## missing O atom with H added, near the boundary of amorphous La₂O₃ on amorphous HfO₂, a-HfO₂ side of interface 1, d = 0.5 Å
r²SCAN results
remark: one site in one model; a metastable level in HSE06; the glass itself may hold the carrier; the passivant doesn't stay bonded at the defect; includes a wider rearrangement of the stack; the same calculation in HSE06 missed its lab check
+3/+2 CTL referenced to the VBM of amorphous La₂O₃: 3.29 eV
+2/+1 CTL referenced to the VBM of amorphous La₂O₃: 0.48 eV

## near-interface oxygen vacancy in a-La₂O₃/a-SiO₂, at a depth of 4.6 Å in amorphous SiO₂ from interface 2, 2-fold coordinated by Si
HISS results
remark: one site in one model; one charge is only metastable; the defect moves or rebonds away from this site; includes a wider rearrangement of the stack; not converged with the cell's size; an unsure charge correction; the same calculation in HSE06 missed its lab check
+2/+1 CTL referenced to the VBM of amorphous La₂O₃: 7.61 eV